Computed values

Formula  Case  Functional  Remark  Result
an O vacancy with 2 N in place of 2 O beside it near the interface of amorphous SiO2 on amorphous InGaZnO4  1.2 Å into the amorphous InGaZnO4 from interface 2  TASK  one site in one model; a metastable level in HSE06; the glass itself may hold the carrier; the same calculation in HSE06 missed its lab check  trap energy ET − EV for the -1/-2 transition, with respect to the a-InGaZnO₄ valence band 1.54 eV
gas-phase reaction Si(NMe2)3(NiPr2) → Si(NHiPr)(NMe2)3 + propene  -  transition-state theory on r2SCAN-D4//PBE0-D3(BJ)  not checked against measurements  log10 of the high-pressure-limit unimolecular rate constant k∞ in s⁻¹ at 200 °C -18.2; log10 of the high-pressure-limit unimolecular rate constant k∞ in s⁻¹ at 300 °C -12.8; log10 of the high-pressure-limit unimolecular rate constant k∞ in s⁻¹ at 400 °C -8.9
MgCp2 adsorbed on hydroxylated bixbyite Y2O3(111), with 3.1 bridging OH per nm²  molecular adsorption, coverage 0.52 nm⁻²  ωB97M-V//r2SCAN+rVV10  not checked against measurements; partly dissociated, with a bond stretched by over 18%  E_slab+ads − E_slab − E_ads,free -1.92 eV
polar orthorhombic (Pca21) HfO₂ with Yb on 6.25% of the cation sites and compensating vacancies on 1.56% of the O sites  fully relaxed, single Hf₃₀Yb₂O₆₃ SQS  r2SCAN  -  mean static relative permittivity at constant strain 21.5; static dielectric constant for E ∥ a (long axis), clamped cell 19.0; ε22^S (static) 23.0; εc at fixed strain (static, polar axis) 22.4
aqueous-phase scission of the silicon–oxygen bond in Si(OSiH₃)₂F-OSiH₃ (a molecular model for SiO₂) by the H₂F₃⁻ ion  3 additional explicit water molecules, 1 M etchant, associative mechanism  r2SCAN-D4/SMD//B3LYP-D4  this method missed its lab check; the change with temperature is unreliable  log10 of the pseudo-first-order Eyring rate constant per bond in s⁻¹ at 80 °C and 1 mol/L etchant 4.6
polar orthorhombic (Pca21) ZrO2 with Zn on 3.12% of the cation sites and compensating vacancies on 1.56% of the O sites  (001) film at 0% biaxial strain, one quasi-random Zr31ZnO63 cell, single domain, axis 1 the long one and 3 along the polarization as counted from fluorite  r2SCAN  not checked against measurements  elastic stiffness constant C44 78 GPa; elastic stiffness constant C55 74 GPa; elastic stiffness constant C66 109 GPa
bare Cu(111)  reaction Ru(EtCp)2 → C14H17Ru* + H* (by C-H scission; Ru(EtCp)2 = bis(ethylcyclopentadienyl)ruthenium) at a full inhibitor layer of 1-hexyne (bound by BuCCH → C6H9* + ½ H2; 6.1 per nm²), less one molecule per cell,, 1.48 nm² cell  r2SCAN+rVV10  the inhibitors move aside, over an unknown barrier  TS bond length of the reacting C–H pair 1.82 Å; TS bond length of the reacting H–Cu pair 1.65 Å; TS bond length of the reacting C–Cu pair 2.23 Å
bcc W(110) / one sheet of h-BN / bcc W(110) junction  layers from the bottom up, 7:9:7 surface unit cells, at most 1.6% strain, close-packed rows turned 6° then 6° layer by layer, zigzag rows for the sheet  r2SCAN+rVV10  an idealized interface; a layer is distorted or partly rebuilt  interlayer spacing (between the h-BN and the upper W) 2.75 Å; shortest B-W distance (between the h-BN and the upper W) 2.48 Å; shortest N-W distance (between the h-BN and the upper W) 2.18 Å